Simulation summary

compound; case; theory; remark; log10 of the rate constant from the adsorbed state in s⁻¹ at 250 °C
a-HfO2 with a surface OH coverage of 6.7 per nm²; "reaction O-[C2H6ClSi]* + HfCl4 → O-HfCl3* + [C2H6ClSi]Cl at a full inhibitor layer of dichlorodimethylsilane (bound by SiMe2Cl2 + H* → SiC2H6Cl* + HCl; 3.3 per nm²), surface cell area 1.19 nm², p = 10 Pa"; transition-state theory on optB88-vdW//r2SCAN+rVV10; "not checked against measurements; from a constrained structure, not a true saddle; one patch of a glass that a learned potential made; with estimated vibrations"; -9.8